Relaxed structures from a DFT study of Y on Zr's site next to a vacancy of O in ZrO2 (P21/c); on the O site with 3 Zr at a mean 2.09 Å

They can include metastable forms, forms that only their symmetry keeps from distorting, and reference structures, such as a clean host or a free molecule. Many lattices were held, and may come from another functional. Learned potentials proposed many of the starting structures, and made any amorphous part.

A supercell with the defect (95 O, 1 Y and 47 Zr atoms, net moment 1 μB), relaxed in HSE06:
143
Lattice="-4.2917 -10.4497 -5.2508 4.2917 -10.4497 5.2508 -11.1685 5.2249 5.2802" pbc="T T T"
Zr -3.387 -10.219 -3.719
O -4.956 -9.114 -2.726
O -4.495 -11.802 -2.464
O -4.498 -6.574 -2.501
O -2.591 -4.249 -1.851
O -2.615 -14.782 -1.828
O -7.775 -9.571 -1.833
O -2.617 -9.544 -1.839
Zr -6.057 -10.667 -1.514
Zr -6.081 -5.472 -1.53
Zr -3.807 -13.29 -1.075
Zr -8.974 -8.071 -1.088
Zr -3.821 -8.058 -1.093
O -2.091 -17.408 -0.799
O -7.25 -12.168 -0.797
O -2.115 -12.158 -0.779
O -7.261 -6.958 -0.787
O -12.429 -6.93 -0.761
O -2.121 -6.92 -0.783
O -5.381 -14.408 -0.109
O -0.233 -14.389 -0.124
O -10.539 -9.183 -0.105
O -5.387 -9.186 -0.113
O -0.227 -9.177 -0.127
O -10.522 -3.955 -0.1
O -5.39 -3.971 -0.118
O -0.241 -3.963 -0.113
O -0.158 -19.548 -0.046
O -4.932 -11.72 0.146
O -10.086 -6.499 0.143
O -4.933 -6.495 0.127
O -3.045 -3.474 0.746
O -3.052 -13.961 0.807
O -8.202 -8.74 0.797
O -3.062 -8.729 0.794
O -13.302 -3.534 0.819
O -8.198 -3.506 0.813
Zr -1.325 -18.067 1.099
Zr -6.494 -12.841 1.114
Zr -1.343 -12.839 1.099
Zr -11.654 -7.615 1.124
Zr -6.493 -7.617 1.111
Zr -1.347 -7.616 1.103
Zr -11.635 -2.388 1.137
Zr -6.501 -2.38 1.12
Zr -1.313 -2.445 1.185
Zr -4.256 -15.456 1.542
Zr 0.917 -15.441 1.517
Zr -9.399 -10.226 1.547
Zr -4.249 -10.229 1.539
Zr 0.892 -10.236 1.53
Zr -9.399 -5.004 1.545
Zr -4.24 -5.001 1.53
Zr 0.924 -5.018 1.526
Zr -4.236 0.222 1.523
O -2.541 -16.569 1.837
O -2.541 -11.347 1.842
O -7.688 -6.124 1.845
O -2.534 -6.109 1.838
O -2.506 -0.893 1.776
O -7.69 -11.353 1.852
O -12.858 -6.135 1.87
O -7.689 -0.892 1.853
O -0.672 -14.351 2.505
O -5.811 -14.326 2.521
O -10.965 -9.101 2.526
O -5.814 -9.099 2.515
O -0.726 -9.109 2.486
O -10.956 -3.884 2.533
O -5.801 -3.878 2.506
O -0.648 -3.903 2.528
O -5.81 1.342 2.517
O -5.347 -6.559 2.75
O -5.355 -17.02 2.771
O -10.502 -11.772 2.777
O -5.36 -11.789 2.771
O -0.217 -11.816 2.757
O -10.516 -6.562 2.769
O -0.211 -6.571 2.756
O -10.511 -1.345 2.784
O -5.357 -1.34 2.757
O -8.623 -14.774 3.439
O -3.486 -14.783 3.435
O -3.493 -9.56 3.435
O 1.527 -9.588 3.43
O -8.624 -9.541 3.419
O -8.627 -4.325 3.434
O -3.464 -4.309 3.401
O -8.636 0.902 3.438
Zr -6.918 -10.664 3.744
Zr -1.773 -10.661 3.728
Zr -1.773 -5.454 3.744
Zr -6.919 -5.446 3.738
Zr -6.924 -0.22 3.743
Zr -6.923 -15.895 3.751
Zr -12.07 -10.671 3.759
Zr -12.076 -5.447 3.752
Zr -12.075 -0.222 3.756
Zr 0.39 -13.331 4.143
Zr -9.803 -13.268 4.187
Zr -4.675 -13.281 4.17
Zr -9.826 -8.059 4.171
Zr -4.682 -8.055 4.165
Zr 0.461 -8.057 4.156
Zr -9.825 -2.842 4.183
Zr -4.674 -2.832 4.16
Zr -9.842 2.392 4.166
O -2.958 -12.168 4.474
O -8.111 -12.144 4.501
O -8.12 -6.933 4.476
O -2.969 -6.941 4.469
O -8.119 -1.714 4.484
O -6.237 -9.181 5.144
O -1.096 -9.183 5.144
O -6.236 -3.955 5.136
O -10.934 -11.686 5.402
O -5.778 -11.718 5.401
O -0.62 -11.729 5.374
O -10.958 -6.495 5.395
O -5.789 -6.488 5.369
O -0.647 -6.491 5.392
O -10.94 -1.276 5.406
O -5.782 -1.27 5.388
O -11.027 3.906 5.436
O -9.046 -8.775 6.027
O -3.9 -3.516 6.04
O -3.915 -8.728 6.061
O 1.244 -8.725 6.055
O -9.048 -3.533 6.08
O -9.069 1.708 6.067
Zr -7.354 -7.61 6.375
Zr -2.203 -7.618 6.371
Zr -7.339 -2.388 6.372
Zr -5.112 -10.221 6.797
Zr -5.098 -5.012 6.793
O -8.562 -11.358 7.134
O -8.636 -6.228 7.118
O -3.376 -6.11 7.098
O -8.544 -0.903 7.113
O -6.685 -9.127 7.78
O -6.622 -3.839 7.76
O -6.15 -6.615 7.965
Y -7.764 -5.384 9.004
